Simulation summary

[rSCAN] cubic perovskite RbZnF3 in Pm-3m: computed smallest direct gap = 6.261 eV